First-principles data

Compound; Symmetry; Theory; Average volume per atom [Å^3/atom]
CaCd2Zn2Se5; R3m; hybrid DFT (HSE06); 28